{"compound": "cubic Sc2O3", "space_group": "Ia-3", "system": "Br on O's site", "method": "HSE", "remark": "a charge may not be stable; the carriers may be the host's own; the host's gap may be too narrow; this method missed its lab check", "transition level ε(3+/2+) measured from the VBM [eV]": 0.57, "transition level ε(3+/2+) measured down from the CBM [eV]": 5.15}
{"compound": "wurtzite AlN", "system": "complex formed by a nitrogen vacancy and gallium at the aluminum position (VN–GaAl), μ_tot(q = +1) = 0 μB, μ_tot(q = 0) = 1 μB", "method": "DD-r2SCAN", "transition level ε(+/0) measured from the VBM [eV]": 4.56, "transition level ε(+/0) measured down from the CBM [eV]": 2.08}
{"compound": "cubic diamond (C)", "system": "arsenic–vacancy pair (VC–AsC), μ_tot(q = +1) = 2 μB, μ_tot(q = 0) = 1 μB", "method": "HISS", "remark": "this method missed its lab check", "transition level ε(+/0) measured from the VBM [eV]": 0.81, "transition level ε(+/0) measured down from the CBM [eV]": 5.21}
{"compound": "B adatom on free-standing monolayer 2H-MoSe₂", "method": "dielectric-dependent range-separated hybrid r2SCAN", "remark": "the same atoms are lower as another defect; such values missed their lab check", "transition level ε(0/−) measured from the VBM [eV]": 2.03, "transition level ε(0/−) measured down from the CBM [eV]": 0.41, "ε(0/-1) vs. vacuum [eV]": -3.96}
{"compound": "interstitial Zr in a-SiCN:H with 39 at.% H", "system": "mean of per-cell minimum-energy sites", "method": "r²SCAN", "remark": "not checked against measurements; the glass is a bond-switching model; inside a band", "transition level ε(3+/2+) measured from the VBM [eV]": -0.54}
{"compound": "an extra Ti atom in amorphous HfSiO4", "system": "mean over cells' lowest sites", "method": "PBEsol on r2SCAN geometries", "remark": "not checked against measurements; a learned potential made the glass; this method may prefer other sites", "transition level ε(3+/2+) measured from the VBM [eV]": 2.44, "transition level ε(2+/0) measured from the VBM [eV]": 3.24}
{"compound": "tetragonal HfSiO₄", "space_group": "I4₁/amd", "system": "complex formed by titanium at the hafnium position and aluminum at the silicon position (TiHf–AlSi), ground-state configuration in each charge state", "method": "DD-r2SCAN", "remark": "not checked against measurements", "transition level ε(+/0) measured from the VBM [eV]": 1.00, "pressure coefficient of the (+1/0) charge transition level with respect to the valence band edge [meV/GPa]": -3, "pressure coefficient of the (+1/0) transition level relative to the conduction band, as depth below the CBM [meV/GPa]": 27}
{"compound": "Si2CN4", "space_group": "Aea2", "system": "Se on N's site, on the 8b site with 1 C neighbours at a mean 1.21 Å", "method": "r2SCAN with HSE06 band edges", "remark": "the host's gap may be too narrow; this method missed its lab check", "transition level ε(+/0) measured from the VBM [eV]": 2.51, "transition level ε(+/0) measured down from the CBM [eV]": 3.27, "transition level ε(0/−) measured from the VBM [eV]": 3.63, "transition level ε(0/−) measured down from the CBM [eV]": 2.15}
{"compound": "P-for-Cl substitution in a freestanding monolayer of BiOCl", "method": "HSE", "remark": "such values missed their lab check", "transition level ε(2+/2−) measured from the VBM [eV]": 2.54, "transition level ε(2+/2−) measured down from the CBM [eV]": 1.23, "ε(+2/-2) vs. vacuum [eV]": -5.64}
{"compound": "beta-Ga2O3", "space_group": "C2/m", "system": "C on O's site next to Ge on Ga's site, in its lowest form at each charge", "method": "HSE", "remark": "not checked against measurements", "transition level ε(+/0) measured from the VBM [eV]": 3.08, "pressure coefficient of the (+1/0) charge transition level with respect to the valence band edge [meV/GPa]": -3, "pressure coefficient of the (+1/0) transition level relative to the conduction band, as depth below the CBM [meV/GPa]": 49}
{"compound": "4H-SiC", "system": "complex formed by interstitial hydrogen and vanadium at the silicon position, at a cubic (k) Si lattice site, total spin moment 0 μB in the +2 charge state and 1 μB in the +1 charge state", "method": "DD-r2SCAN", "transition level ε(2+/+) measured from the VBM [eV]": 0.78, "transition level ε(2+/+) measured down from the CBM [eV]": 2.73}
{"compound": "cubic SrTiO₃", "space_group": "Pm3̄m", "system": "vanadium at the titanium position", "method": "DD-RSH-CAM", "remark": "a charge may not be stable; less sure for a partly filled d or f shell; this method missed its lab check", "transition level ε(0/−) measured from the VBM [eV]": 2.43, "transition level ε(0/−) measured down from the CBM [eV]": 1.84}
{"compound": "α-Al₂O₃", "system": "interstitial iron (Feᵢ), total magnetization (μB): 0 for q = +2, 1 for q = +1, metastable minimum for q = +1", "method": "HISS", "remark": "the spin is unsure; a lower electronic state was found; this method missed its lab check", "transition level ε(2+/+) measured from the VBM [eV]": 5.60, "transition level ε(2+/+) measured down from the CBM [eV]": 3.85}
{"compound": "additional nickel atom in the amorphous TiSi₂O₆ matrix", "system": "mean of per-cell minimum-energy sites", "method": "r²SCAN", "remark": "not checked against measurements; a learned potential made the glass", "transition level ε(2+/+) measured from the VBM [eV]": 2.10}
{"compound": "InAlP2", "space_group": "P-4m2", "system": "Cr on Al's site", "method": "HSE", "remark": "less sure for a partly filled d or f shell; this method missed its lab check", "transition level ε(+/0) measured from the VBM [eV]": 0.15, "transition level ε(+/0) measured down from the CBM [eV]": 2.11, "transition level ε(0/−) measured from the VBM [eV]": 0.88, "transition level ε(0/−) measured down from the CBM [eV]": 1.39}
{"compound": "monoclinic ZrO₂", "space_group": "P2₁/c", "system": "platinum at the zirconium position (PtZr), total magnetization (μB): 1 for q = -1, 0 for q = -2, metastable minimum for q = -1", "method": "HSE", "remark": "one charge is never the lowest (negative U)", "transition level ε(−/2−) measured from the VBM [eV]": 2.26, "transition level ε(−/2−) measured down from the CBM [eV]": 3.03}